According to r2SCAN, CaLa2YIr (P4/mmm) has an Ir NQCC (absolute value) of 512 MHz and a highest-frequency Ir NQR line of 256 MHz.
At the r2SCAN level, Mg2Pt3Ga intermetallic (R-3m) shows an electric field gradient V_zz at Pt of -30.5 ×10²¹ V/m² and a Pt quadrupolar asymmetry parameter η_Q of 0.89.
According to r2SCAN, Ni2AuAl2 intermetallic (P4/mbm) has an electric field gradient V_zz at Au of 8.55 ×10²¹ V/m² and an Au quadrupolar asymmetry parameter η_Q of 0.00.
At the DD-RSH-CAM level, a Sb antisite on the Al site (Sb_{Al}) in Al8As7Sb (F-43m) (16e Wyckoff site, (x, y, z) = (0.62, 0.62, 0.62)) (remark: further charges may be stable) shows a (+2/+1) charge transition level above the VBM of 0.71 eV, a (+2/+1) charge transition level below the CBM of 1.10 eV, a (+1/0) charge transition level above the VBM of 1.14 eV and a (+1/0) charge transition level below the CBM of 0.67 eV.
According to r²SCAN+rVV10, scandium iridium chloride (ScIrCl6) (C2) has an electric field gradient V_zz at Ir of -1.44 ×10²¹ V/m² and an Ir quadrupolar asymmetry parameter η_Q of 0.44.
According to r²SCAN+rVV10, As4Te3 (R-3m) has a Poisson coefficient of 0.24.
At the r2SCAN level, TaPtAl intermetallic (F-43m) shows a polaron mass for holes of 0.30 m_e.
At the r2SCAN level, the 197Au Mössbauer spectrum of Ag2AuZn (I4/mmm) shows a quadrupolar splitting for Au of 0.18 mm/s, an electric field gradient V_zz at Au of 1.71 ×10²¹ V/m² and an Au quadrupolar asymmetry parameter η_Q of 0.00.
At the r2SCAN level, potassium barium manganese hydride (KBaMnH6) (F-43m) shows a distance to the convex hull of 0.0 meV per atom.
According to HSE06, sodium cerium bismuth sulfide (Na2CeBiS4) (P2/m) has a calculated direct gap E_g^dir of 2.76 eV.
At the r2SCAN level, gold-197 Mössbauer spectra of niobium gold nitride (Nb2AuN) (Cmcm) shows a quadrupolar splitting for Au of 2.60 mm/s, an electric field gradient V_zz at Au of 24.1 ×10²¹ V/m² and an Au quadrupolar asymmetry parameter η_Q of 0.34.
According to r²SCAN+rVV10 with HSE06 band edges, La2O2S(0001) on FeSe2(010) has a hole barrier from La2O2S into FeSe2 of -1.15 eV and an electron barrier from FeSe2 into La2O2S of 1.38 eV.
According to r2SCAN, rubidium bismuth fluoride (Rb2BiF6) (P2_1/c) has an electron effective mass m* of 11.00 m_e.
At the r²SCAN with HSE06 band edges level, Ta-site W (W_{Ta}) in orthorhombic LaO4Ta (remark: further charges may be stable; The perfect crystal gains by a distortion that a defect or a carrier set off in another calculation, so it is probably unstable at 0 K, and these numbers are for the undistorted form) shows a zero-phonon energy for hole capture at a centre of charge 0 of 3.94 eV, a lattice reorganization energy λ (h⁺ capture, initial q = 0) of 0.94 eV, an average vibrational quantum for hole capture by a center of charge 0 of 84 meV, a lower bound on the Huang–Rhys factor S for hole capture in charge state 0 of 11.1, a classical hole capture barrier from the configuration coordinate diagram (initial charge 0) of 2.41 eV and an emission peak energy for radiative hole capture in charge state 0 of 3.00 eV.
At the r²SCAN with HSE06 band edges level, Ca on Y's site in CaY2O4 (Cmcm) (in the growth that favours it most) (remark: further charges may be stable) shows a defect formation enthalpy with the Fermi energy at midgap of -0.22 eV.
At the GW (G0W0 from HSE06) level, AsCu3S3Se (Cm) shows a calculated energy gap of 0.62 eV.